{"formula": "beta-Ga2O3", "case": "boron substitutional on oxygen, Wyckoff position 4i, 3-fold coordinated by Ga, average bond length 1.91 Å", "xc": "DD-RSH-CAM", "remark": "this charge state isn't settled", "nearest-neighbour distance dNN of B (neighbour: O), charge +5 [Å]": 1.48, "off-centre displacement of the B atom at charge +5 [Å]": 3.42, "nearest-neighbour distance dNN of B (neighbour: O), charge +3 [Å]": 1.44, "off-centre displacement of the B atom at charge +3 [Å]": 1.82, "nearest-neighbour distance dNN of B (neighbour: O), charge +1 [Å]": 1.52, "off-centre displacement of the B atom at charge +1 [Å]": 1.75}
{"formula": "cubic Dy2O3", "sg": "Ia-3", "case": "boron interstitial", "xc": "HSE", "nearest-neighbour distance dNN of B (neighbour: O), charge +3 [Å]": 1.38, "nearest-neighbour distance dNN of B (neighbour: O), charge +1 [Å]": 1.40, "nearest-neighbour distance dNN of B (neighbour: O), charge 0 [Å]": 1.48, "nearest-neighbour distance dNN of B (neighbour: O), charge -1 [Å]": 1.56}
{"formula": "wurtzite BeO", "sg": "P63mc", "case": "interstitial B", "xc": "r²SCAN", "remark": "the guest may have taken a host atom's site", "nearest-neighbour distance dNN of B (neighbour: O), charge +3 [Å]": 1.46}
{"formula": "orthorhombic Si2ON2", "sg": "Cmc21", "case": "boron interstitial", "xc": "DD-RSH-CAM", "nearest-neighbour distance dNN of B (neighbour: O), charge +3 [Å]": 1.32, "nearest-neighbour distance dNN of B (neighbour: O), charge +2 [Å]": 1.47, "nearest-neighbour distance dNN of B (neighbour: N), charge +1 [Å]": 1.39, "nearest-neighbour distance dNN of B (neighbour: O), charge 0 [Å]": 1.23, "nearest-neighbour distance dNN of B (neighbour: O), charge -1 [Å]": 1.28, "nearest-neighbour distance dNN of B (neighbour: O), charge -2 [Å]": 1.42}
{"formula": "rutile SnO2", "sg": "P42/mnm", "case": "B on O's site", "xc": "r²SCAN", "nearest-neighbour distance dNN of B (neighbour: O), charge +5 [Å]": 1.48, "off-centre displacement of the B atom at charge +5 [Å]": 1.84, "nearest-neighbour distance dNN of B (neighbour: O), charge +3 [Å]": 1.50, "off-centre displacement of the B atom at charge +3 [Å]": 2.99}
{"formula": "polar orthorhombic HfO2", "sg": "Pca21", "case": "boron substitutional on hafnium", "xc": "DD-RSH-CAM", "nearest-neighbour distance dNN of B (neighbour: O), charge +3 [Å]": 1.39, "off-centre displacement of the B atom at charge +3 [Å]": 1.14, "nearest-neighbour distance dNN of B (neighbour: O), charge +2 [Å]": 1.42, "off-centre displacement of the B atom at charge +2 [Å]": 1.13, "nearest-neighbour distance dNN of B (neighbour: O), charge +1 [Å]": 1.46, "off-centre displacement of the B atom at charge +1 [Å]": 0.99}
{"formula": "cubic Sc2O3", "sg": "Ia-3", "case": "boron interstitial", "xc": "r²SCAN", "nearest-neighbour distance dNN of B (neighbour: O), charge 0 [Å]": 1.45, "nearest-neighbour distance dNN of B (neighbour: O), charge -1 [Å]": 1.50}
{"formula": "LiNbO3-type LiTaO3", "case": "boron substitutional on oxygen", "xc": "DD-RSH-CAM", "nearest-neighbour distance dNN of B (neighbour: O), charge +5 [Å]": 1.35, "off-centre displacement of the B atom at charge +5 [Å]": 1.55, "nearest-neighbour distance dNN of B (neighbour: O), charge +3 [Å]": 1.35, "off-centre displacement of the B atom at charge +3 [Å]": 1.67, "nearest-neighbour distance dNN of B (neighbour: O), charge -1 [Å]": 1.41, "off-centre displacement of the B atom at charge -1 [Å]": 1.55}
{"formula": "orthorhombic ordered Hf0.5Zr0.5O2", "sg": "Cmmm", "case": "boron substitutional on zirconium", "xc": "r²SCAN", "nearest-neighbour distance dNN of B (neighbour: O), charge +3 [Å]": 1.41, "off-centre displacement of the B atom at charge +3 [Å]": 1.11, "nearest-neighbour distance dNN of B (neighbour: O), charge 0 [Å]": 1.40, "off-centre displacement of the B atom at charge 0 [Å]": 1.21}
{"formula": "YAG (Y3Al5O12)", "sg": "Ia-3d", "case": "boron substitutional on oxygen", "xc": "DD-RSH-CAM", "remark": "this charge state isn't settled", "nearest-neighbour distance dNN of B (neighbour: O), charge +1 [Å]": 1.54, "off-centre displacement of the B atom at charge +1 [Å]": 1.36, "nearest-neighbour distance dNN of B (neighbour: O), charge 0 [Å]": 1.67, "off-centre displacement of the B atom at charge 0 [Å]": 0.68, "nearest-neighbour distance dNN of B (neighbour: Al), charge -1 [Å]": 1.98, "off-centre displacement of the B atom at charge -1 [Å]": 0.16}
{"formula": "MgAl2O4 spinel", "sg": "Fd-3m", "case": "boron substitutional on aluminum", "xc": "HSE", "remark": "this charge state isn't settled", "nearest-neighbour distance dNN of B (neighbour: O), charge 0 [Å]": 1.39, "off-centre displacement of the B atom at charge 0 [Å]": 0.89, "nearest-neighbour distance dNN of B (neighbour: O), charge -2 [Å]": 1.38, "off-centre displacement of the B atom at charge -2 [Å]": 1.27}
{"formula": "rhombohedral YOF", "case": "boron substitutional on yttrium", "xc": "DD-RSH-CAM", "remark": "this charge state isn't settled", "nearest-neighbour distance dNN of B (neighbour: O), charge 0 [Å]": 1.50, "off-centre displacement of the B atom at charge 0 [Å]": 1.03, "nearest-neighbour distance dNN of B (neighbour: O), charge -1 [Å]": 1.36, "off-centre displacement of the B atom at charge -1 [Å]": 1.25, "nearest-neighbour distance dNN of B (neighbour: O), charge -2 [Å]": 1.31, "off-centre displacement of the B atom at charge -2 [Å]": 0.67}